Computed values

bare monoclinic-phase HfO2 (001) substrate, surface Hf atom (bonded to 6 O; 0.9 Å below the adsorbate-free surface's top heavy atom) beside reacted SiH3(NiPr2) (split into C6H16NSi (on Hf and O) and H (on Hf)), θ = 0.95 nm⁻² / r2SCAN ΔSCF on r2SCAN+rVV10 geometries (remark: its lab check passed, but had no case like this; the surface is metastable, as it has a lower form; other products may be lower; less sure for a transition metal in a compound) / Hf 4f7/2 core-level shift with respect to the substrate line: -0.06 eV / Hf 4f7/2 CLS in the initial-state approximation, relative to the substrate peak: -0.17 eV / core-hole screening contribution to the Hf 4f7/2 BE shift relative to the substrate signal: 0.11 eV